First-principles data

BaPbS$_2$ (Amm2) by DD-RSH-CAM with spin-orbit coupling -> calculated band gap 2.6 eV